DFT results

Within HISS, near-interfacial V_O in an amorphous HfO₂/SiO₂ bilayer, both layers amorphous (5.5 Å into the amorphous HfO2 from interface 1) (remark: one site in one model; shallow levels aren't counted; a lower structure may be missing) is found to have a stable charge with the Fermi level at the VBM of amorphous HfO2 of 2 e and a stable charge with the Fermi level at the CBM of amorphous HfO2 of 0.00 e.
Within HSE06 hybrid DFT, near-interfacial V_O in an amorphous HfO₂/Al₂O₃ bilayer, both layers amorphous (3.0 Å into the amorphous HfO2 from interface 1, at a site bonded to 3 Hf) (remark: one site in one model; shallow levels aren't counted; a lower structure may be missing) is found to have a stable charge with the Fermi level at the VBM of amorphous HfO2 of 2 e and a stable charge with the Fermi level at the CBM of amorphous HfO2 of 0.00 e.